compound  space group  system  functional  surface formation energy [J/m2]
trigonal C<sub>2</sub>Cr<sub>6</sub>N(10-11) slab  P-31m  terminated by Cr over Cr and C  DFT-r2SCAN  2.11
tetragonal CaCo<sub>2</sub>P<sub>2</sub>(1 0 1) slab  I4/mmm  terminated by P over Co  DFT-r2SCAN  1.39
HfS3  Cmcm  (130) surface, ending in S over S and HfS  r2SCAN+rVV10  0.37
rhombohedral Bi<sub>3</sub>Mn<sub>2</sub>O<sub>14</sub>Sb<sub>3</sub>(11-20) slab  R-3m  terminated by half a plane of Bi<sub>2</sub>Sb<sub>2</sub> over 2 O  r2SCAN+U  0.91
triclinic C<sub>8</sub>H<sub>11</sub>NO<sub>7</sub>(1 0 -1) slab  P-1  terminated by H<sub>2</sub>O over H<sub>2</sub>C<sub>2</sub>O  r2SCAN+rVV10  0.15
Sc6N5  C2/m  (10-1) surface, ending in Sc over Sc4N5  DFT-r2SCAN  1.37
orthorhombic GaPdSm(1 0 0) slab  Pnma  terminated by Sm over Ga  DFT-r2SCAN  1.30
rhombohedral Te(11-20) slab  R-3  terminated by Te over Te and Te  r2SCAN+rVV10  0.29